DFT results

| Compound | Symmetry | System | Functional | Remark | Result |
|---|---|---|---|---|---|
| tetragonal Ge₂NbSb₂Zr | P4mm | - | DFT-PBEsol | - | density of electronic states g(E) within roughly 0.2 eV on either side of the Fermi level 0.293 states/eV per atom; Voigt–Reuss–Hill shear modulus 88.32 GPa; E_Hill 213.4 GPa; second-order elastic constant C11 205.8 GPa; second-order elastic constant C12 79.47 GPa; second-order elastic constant C13 70.57 GPa |
| Ti2MoAl5 | Pmmm | - | DFT-PBEsol | - | atomic volume 15 A^3/atom |
| Ga2SbSe4 | I4/m | - | DFT-r2SCAN | without LO-TO splitting | highest-frequency Γ mode without LO–TO splitting 281 cm-1 |
| trigonal BaCoO₈Si₂Sr₂ | P3̄m1 | - | CAM-B3LYP | doubtful: the result may have an error that comes from the set-up or the analysis; without LO-TO splitting | highest-frequency Γ mode without LO–TO splitting 1025 cm-1 |
| LaYZn2In2 | P-3m1 | - | DFT-PBEsol | - | lattice parameter along the a axis 4.633 Å; length of lattice vector c 7.550 Å; ρ 6.960 g/cc; mean NN distance 2.864 Å |
| monoclinic InO₄Rb₂Tl | P2/m | (010) in-plane biaxial strain of +1% | r²SCAN+D3(BJ)-ATM | - | lowest Γ-point phonon frequency excluding acoustic modes (imaginary reported as negative) 71.72 cm-1; mean electronic dielectric constant ε∞ 4.198; long-wavelength index of refraction (isotropic average) 2.049 |
| Pb4CGe3 | P3m1 | - | DFT-HSE06 | - | B0 22 GPa |
| orthorhombic AsGa₂O₈Ta | Cmmm | (010) in-plane biaxial strain of -2.4% | DFT-r2SCAN | - | calculated Eg (direct) 2.178 eV |
| orthorhombic Al₂BP₃ | Imm2 | - | DD-r²SCANH | - | calculated energy band gap 1.6 eV |
| hexagonal C₂SiTi | P6₃mc | - | PET-OMAD-S+D3(BJ) (machine-learned potential) | without LO-TO splitting | highest-frequency Γ mode without LO–TO splitting 806 cm-1 |
| BaSbAs | Amm2 | - | r²SCAN+SOC | - | atomic volume 33 A^3/atom |
| tetragonal Ag₂CdTe₄V | I4̄2m | - | DFT (LDA) | - | density of electronic states g(E) within roughly 0.2 eV on either side of the Fermi level 0.422 states/eV per atom; spin polarisation of the electronic states near the Fermi level 96.85 %; largest local spin magnetic moment μ_spin 1.155 μB |
| TaVIr6Al4 | I4/mmm | - | r²SCAN+D3(BJ)-ATM | - | ΔHf -0.9 eV/atom |
| tetragonal C₂Hf₃N₂Nb | P4mm | - | SCAN | - | ΔHf -1.4 eV/atom |
| La7Tl | Fm-3m | - | SevenNet-0 (machine-learned potential) | - | polycrystalline longitudinal elastic wave velocity vl 2.132 km/s; transverse wave speed cT in a polycrystalline solid 0.681 km/s; Debye temperature from elastic constants 70.68 K |
| LuNbO4 | Cmc21 | - | DFT (LDA) | - | calculated Eg (direct) 2.935 eV |